First-principles data

| formula | space group | theory | result |
|---|---|---|---|
| In2Zn3Te6 | R3 | r²SCAN+rVV10 | band center ε_5s − E_VBM of occupied Te states -10.96 eV; number of electrons in occupied 5p states per Te atom 4.7; band center ε_5p − E_VBM of occupied Te states -2.34 eV |
| TiZnLa2O6 | R-3 | r²SCAN | mean Bader atomic volume of lanthanum 17.7 Å3; mean Bader atomic volume of zinc 8.2 Å3; mean Bader atomic volume of titanium 6.6 Å3; mean Bader atomic volume of oxygen 12.1 Å3 |
| Pb2BrCl3 | P3m1 | r²SCAN+rVV10 | average Pb Bader charge 1.30 e; average Br Bader charge -0.59 e; average Cl Bader charge -0.67 e |
| Ni2Co3Ta2 | C2/m | r²SCAN | mean Bader atomic volume of tantalum 13.1 Å3; mean Bader atomic volume of cobalt 12.0 Å3; mean Bader atomic volume of nickel 12.5 Å3 |
| Mg2CrV3O8 | R-3 | r²SCAN+U | Cr quadrupolar coupling magnitude 0.437 MHz; Cr NQR frequency ν_NQR (highest line) 0.218 MHz; Vzz at the V nucleus -7.68 ×10²¹ V/m²; electric field gradient asymmetry η at the vanadium nucleus 0.32; V quadrupolar coupling magnitude 9.65 MHz; V NQR frequency ν_NQR (highest line) 2.05 MHz |
| Sc2GeSe | R-3m | r²SCAN | ωp 2.46 eV; vF,rms 5.73 ×10⁵ m/s; resistivity–mean free path product (ρλ) 47.4 ×10⁻¹⁶ Ω m²; lowest Drude plasma frequency 2.26 eV; ħω_p (max) 2.56 eV; resistivity scaling figure of merit ρλ for the best axis 44.4 ×10⁻¹⁶ Ω m² |
| IrRh2 | Immm | r²SCAN | unscreened free-carrier plasma energy ħω_p 8.51 eV; minimum unscreened ħω_p over polarizations 8.14 eV; lowest plasmon excitation energy 9.01 eV; LSPR quality factor −ε′/ε″ (λ = 633 nm) 0.92; opaque-surface solar absorptance α_sol 18 %; fraction of daylight transmitted by a 10-nm-thick film 9 % |
| Cs2TiSe3 | C2/m | r²SCAN+rVV10 | first-neighbor distance r(Ti–Se) 2.33 angstrom; first-neighbor distance r(Cs–Se) 3.56 angstrom |
| antiperovskite CuCo3N | - | r²SCAN + spin-orbit coupling | cobalt orbital moment m_orb for S ∥ a 0.049 Bohr magnetons; copper orbital moment m_orb for S ∥ a 0.004 Bohr magnetons; nitrogen orbital moment m_orb for S ∥ a 0.003 Bohr magnetons |
| GaAgCa | C2/m | r²SCAN | interband ε2 at 0.5 eV 50; interband ε2 at 0.75 eV 39; interband ε2 at 1 eV 33; interband ε2 at 1.25 eV 26; interband ε2 at 1.5 eV 20; interband ε2 at 2 eV 19 |
| AlGaSc | Immm | r²SCAN | position of the reflectivity dip 520 nm; dip reflectivity R_dip 47 % |
| GaTa4C2 | Cmcm | r²SCAN | mean Bader atomic volume of tantalum 13.7 Å3; mean Bader atomic volume of gallium 17.7 Å3; mean Bader atomic volume of carbon 11.6 Å3 |
| Sc6Ge2As3Te | C2/m | r²SCAN | Sc 3d PDOS at EF (states/eV/Sc atom) 0.30; Ge 4s PDOS at EF (states/eV/Ge atom) 0.003; Ge 4p PDOS at EF (states/eV/Ge atom) 0.60; As 4s PDOS at EF (states/eV/As atom) 0.002; As 4p PDOS at EF (states/eV/As atom) 0.11; Te 5s PDOS at EF (states/eV/Te atom) 0.001 |
| Sc4AsPSe2 | P2/m | r²SCAN | ΔHf -1.80 eV per atom |
| Dy4O7BCl | P2_1/c | r²SCAN | number of electrons in occupied 3p states per Cl atom 5.5; band center ε_3p − E_VBM of occupied Cl states -2.06 eV |
| MnCsPO3F3 | C222_1 | HSE06 | computed band gap Eg 3.17 eV |
| CuYBaO3 | Cmcm | r²SCAN shifted to the HSE06 gap | direct absorption onset at α = 1 μm⁻¹ 4.56 eV; computed onset energy in excess of the band gap Eg 0.28 eV; direct absorption onset at α = 10 μm⁻¹ 4.63 eV; α at 589 nm (direct transitions only) 0.00 per μm; ideal solar cell efficiency for a 0.5 μm thick absorber with direct absorption only 0.0 % |
| Ti2ScBiBa2O9 | Cmmm | HSE06 | computed minimum direct band gap 3.79 eV; computed fundamental gap including spin–orbit effects 2.72 eV; computed direct band gap with SOC 3.16 eV |
| alpha-NiMoO4 | C2/m | r²SCAN+U | 300 K effective density of valence-band states NV 2.3e+20 cm⁻³; energy offset ΔE to the next same-spin valence band 0.00 eV; energy offset to the valence-band maximum of the other spin channel 0.34 eV |
| ThSrK2Te4 | P2/m | r²SCAN+rVV10 | mean Bader atomic volume of potassium 22.7 Å3; mean Bader atomic volume of strontium 20.4 Å3; mean Bader atomic volume of thorium 24.4 Å3; mean Bader atomic volume of tellurium 53.9 Å3 |
| AuPd6Ba12 | Im-3 | r²SCAN | shear elastic modulus 8.2 GPa; modulus of elasticity 21.0 GPa; transverse contraction ratio 0.28; crystal density 5.53 g/cm³; K 15.8 GPa; Ranganathan–Ostoja-Starzewski anisotropy index 0.43 |
| Nb2VAuN | P4/mmm | r²SCAN | first-neighbor distance r(V–N) 2.03 angstrom; first-neighbor distance r(Nb–N) 2.11 angstrom; first-neighbor distance r(Nb–Au) 2.93 angstrom |
| RbAg5S3 | P-62c | HSE06 | computed minimum direct band gap 1.29 eV; computed fundamental gap including spin–orbit effects 1.24 eV |
| PuLi2Cl6 | P4_2/mnm | HSE06 | computed minimum direct band gap 2.62 eV |
| Ir4Fe3 | I4/mmm | r²SCAN | Re εr at 633 nm wavelength -11; imaginary relative permittivity (2nk) at 633 nm 34 |
| U3NaO8 | P-62m | HSE06 | computed minimum direct band gap 3.24 eV |
| Zr8Fe3Cu | C222 | r²SCAN | atomic volume 19.1 Å^3/atom |
| VInMgS4 | Imma | r²SCAN | energy above the ground-state hull 50 meV atom⁻¹; cohesive energy per atom 4.10 eV per atom; crystal density 3.61 g/cm³ |
| LaAsS | I4/mmm | r²SCAN | Re εr at 633 nm wavelength -0.23; imaginary relative permittivity (2nk) at 633 nm 2.7 |
| FeMgBiO5 | P2_1/c | r²SCAN+U shifted to the HSE06 gap | n(589 nm) nearly ⊥ bc 2.10; n(589 nm) at 8° from c 2.16; nb(589 nm) 2.35 |
| Zn3CuHf3 | Imm2 | r²SCAN | first-neighbor distance r(Cu–Zn) 2.41 angstrom; dNN(Zn–Zn) 2.47 angstrom; first-neighbor distance r(Hf–Zn) 2.82 angstrom; first-neighbor distance r(Hf–Cu) 2.85 angstrom |
| K3In(AsO4)2 | C2/m | r²SCAN | Vzz at the In nucleus 3.26 ×10²¹ V/m²; electric field gradient asymmetry η at the indium nucleus 0.48; In quadrupolar coupling magnitude 60.8 MHz; In NQR frequency ν_NQR (highest line) 9.94 MHz; Vzz at the As nucleus -4.38 ×10²¹ V/m²; electric field gradient asymmetry η at the arsenic nucleus 0.55 |